Computed values

Crystal & Symmetry & Theory & Field gradient Vzz (Y) [×10²¹ V/m²] & Field gradient's asymmetry (Y) \\
\hline
IrRh3Y2Ge4 & P-4m2 & r2SCAN & -3.48 & 0.08 \\